{"formula": "NbSnPb", "sg": "Cc", "xc": "LAK", "remark": "doubtful: it includes the strain energy of another functional's geometry", "energy of mixing ΔE_mix (reference states: NbSn2 and NbPb2, both in space group Fddd) [meV per atom]": 10.70}